DFT results

Within PET-OMat-S (machine-learned potential), trigonal AlGa₂AsSb₂ (P3m1, #156) (+2.25% uniaxial strain parallel to [0001]) is found to have an E(ε) − E(0) of 4.137 meV per atom and an axial stress under uniaxial loading (tensile positive) of 2.082 GPa. Within r2SCAN+D3(BJ), hexagonal SnAg₅ (P-62m, #189) (+1% equibiaxial strain in (0001)) (remark: doubtful) is found to have an E(ε) − E(0) of 2.001 meV per atom. Within PBEsol, chalcopyrite zinc germanium arsenide (under uniaxial strain of -3% in the [100] direction, other dimensions fixed) is found to have an E(ε) − E(0) of 6.777 meV per atom and an axial stress under uniaxial loading (tensile positive) of -3.280 GPa. rhombohedral AlZnAsSe (R3m, #160) (-1.5% equibiaxial strain in (0001)) was studied in r2SCAN, where its E(ε) − E(0) equals 5.144 meV per atom and its mean in-plane normal stress in the tension-positive convention equals -2.413 GPa. rhombohedral HfZnO₃ (R3c, #161) (+0.75% uniaxial strain parallel to [1-100]) was studied in PBEsol, where its E(ε) − E(0) equals 0.421 meV per atom and its axial stress under uniaxial loading (tensile positive) equals 1.569 GPa. Within Tersoff (force field), 10H-SiC (P3m1) (+1% uniaxial strain along [0001]) is found to have an E(ε) − E(0) of 1.692 meV per atom and an axial stress under uniaxial loading (tensile positive) of 5.215 GPa. Within PET-OMat-S (machine-learned potential), tetragonal Al₃Rh₂Ti (P4/mmm, #123) ((001) biaxial strain, ε∥ = +1.5%, ε⊥ = 0) is found to have an E(ε) − E(0) of 6.664 meV per atom and a mean in-plane normal stress in the tension-positive convention of 4.745 GPa. tetragonal SnGeO₄ (I-4m2, #119) (-0.8% equibiaxial strain in (001)) was studied in r2SCAN, where its E(ε) − E(0) equals 1.456 meV per atom and its mean in-plane normal stress in the tension-positive convention equals -2.208 GPa. Within PBEsol, tetragonal Ga₂SiSe (I-42d, #122) (-0.5% equibiaxial strain in (100)) is found to have an E(ε) − E(0) of 0.333 meV per atom and a mean in-plane normal stress in the tension-positive convention of -0.468 GPa. Within PET-OMat-S (machine-learned potential), orthorhombic InScYN₃ (Imm2, #44) (-0.5% equibiaxial strain in (001)) is found to have an E(ε) − E(0) of 0.729 meV per atom and a mean in-plane normal stress in the tension-positive convention of -1.777 GPa. Within PBEsol, tetragonal Ca₄AsSeSCl (I-4m2, #119) (+0.5% uniaxial strain parallel to [100]) is found to have an E(ε) − E(0) of 0.210 meV per atom and an axial stress under uniaxial loading (tensile positive) of 0.547 GPa. Within r2SCAN+D4, chalcopyrite silver indium selenide (-4.5% uniaxial strain parallel to [110]) is found to have an E(ε) − E(0) of 6.920 meV per atom and an axial stress under uniaxial loading (tensile positive) of -1.727 GPa. Within CHGNet 0.3.0 (machine-learned potential), rutile ruthenium(IV) oxide (+0.5% uniaxial strain parallel to [100]) is found to have an E(ε) − E(0) of 0.029 meV per atom and an axial stress under uniaxial loading (tensile positive) of 0.197 GPa. orthorhombic CdSiPBi (I2₁2₁2₁, #24) (+2.4% uniaxial strain parallel to [010]) was studied in r2SCAN+D4, where its E(ε) − E(0) equals 2.439 meV per atom and its axial stress under uniaxial loading (tensile positive) equals 1.247 GPa. hexagonal ZnCuAs (P6₃mc, #186) (+0.8% equibiaxial strain in (11-20)) was studied in HSE12s, where its E(ε) − E(0) equals 0.872 meV per atom and its mean in-plane normal stress in the tension-positive convention equals 0.915 GPa. zinc-blende mercury selenide (-1% equibiaxial strain in (110)) was studied in BEEF-vdW, where its E(ε) − E(0) equals 1.133 meV per atom and its mean in-plane normal stress in the tension-positive convention equals -0.561 GPa. Ruddlesden-Popper barium orthostannate (+4.5% uniaxial strain parallel to [100]) was studied in PBEsol, where its E(ε) − E(0) equals 14.23 meV per atom and its axial stress under uniaxial loading (tensile positive) equals 6.108 GPa. Within r2SCAN+SOC, BaPt2As (I-42d) (-3% uniaxial strain along [110], other dimensions held) (remark: doubtful) is found to have an E(ε) − E(0) of 7.010 meV per atom. Within HSE06, Al4NAs3 (Amm2) (+1% biaxial strain in the (010) plane) is found to have an E(ε) − E(0) of 2.005 meV per atom and a mean in-plane normal stress in the tension-positive convention of 1.661 GPa. rhombohedral B₅Bi₂As₂Sb (R3m, #160) (+2% equibiaxial strain in (0001)) was studied in MACE-MPA-0 (machine-learned potential), where its E(ε) − E(0) equals 7.981 meV per atom and its mean in-plane normal stress in the tension-positive convention equals 3.598 GPa. Within PET-OMAD-S+D3(BJ) (machine-learned potential), monoclinic SnGeSe₄ (C2/m, #12) (+1.5% equibiaxial strain in (100)) (remark: doubtful: it relaxed to a cell whose proportions differ from the given one's by over 8%) is found to have an E(ε) − E(0) of 1.711 meV per atom and a mean in-plane normal stress in the tension-positive convention of 0.882 GPa. Within MEAM (force field), B19 PtTi (+1.5% uniaxial strain parallel to [001]) is found to have an E(ε) − E(0) of 2.410 meV per atom and an axial stress under uniaxial loading (tensile positive) of 3.292 GPa. CaSnS2 (P4/mmm) (+3% biaxial strain in the (001) plane, other dimensions held) was studied in LDA, where its E(ε) − E(0) equals 20.09 meV per atom and its mean in-plane normal stress in the tension-positive convention equals 4.366 GPa. monoclinic Sn₂O₃ (tin sesquioxide) (P2₁/c, #14) (-1.5% equibiaxial strain in (001)) was studied in r2SCAN, where its E(ε) − E(0) equals 4.402 meV per atom and its mean in-plane normal stress in the tension-positive convention equals -3.390 GPa. Within rigid-ion Morse (force field), Zn6TiO8 (Fm-3m) (+1.5% uniaxial strain along [111]) is found to have an E(ε) − E(0) of 1.810 meV per atom and an axial stress under uniaxial loading (tensile positive) of 3.886 GPa. monoclinic AlGaCaSe₂S₂ (P2₁, #4) (+1.6% equibiaxial strain in (010)) was studied in SevenNet-0 (machine-learned potential), where its E(ε) − E(0) equals 3.669 meV per atom and its mean in-plane normal stress in the tension-positive convention equals 1.421 GPa. Within LDA, trigonal Sn₂ZrS₃Se₃ (P3m1, #156) (+1% equibiaxial strain in (0001)) is found to have an E(ε) − E(0) of 1.962 meV per atom and a mean in-plane normal stress in the tension-positive convention of 1.380 GPa. orthorhombic Ga₂S₃ (gallium(III) sulfide) (Imm2, #44) ((001) biaxial strain, ε∥ = +1%, ε⊥ = 0) was studied in SCAN+rVV10, where its E(ε) − E(0) equals 1.176 meV per atom and its mean in-plane normal stress in the tension-positive convention equals 0.920 GPa. Within r2SCAN, cubic diamond (carbon) ((110) biaxial strain, ε∥ = +2.4%, ε⊥ = 0) is found to have an E(ε) − E(0) of 24.07 meV per atom and a mean in-plane normal stress in the tension-positive convention of 27.55 GPa. Within rigid-ion Morse (force field), trigonal ZnSr₂BaSi₂O₈ (P-3m1, #164) ((11-20) biaxial strain, ε∥ = -2.25%, ε⊥ = 0) is found to have an E(ε) − E(0) of 10.76 meV per atom and a mean in-plane normal stress in the tension-positive convention of -6.122 GPa. cubic AlN (aluminum nitride) (Fm-3m, #225) (-2.4% equibiaxial strain in (001)) was studied in PBEsol, where its E(ε) − E(0) equals 16.31 meV per atom and its mean in-plane normal stress in the tension-positive convention equals -13.88 GPa. Within r2SCAN+D3(BJ), HfSe3 (P21/m) (-1% biaxial strain in the (001) plane) is found to have an E(ε) − E(0) of 2.041 meV per atom and a mean in-plane normal stress in the tension-positive convention of -1.406 GPa.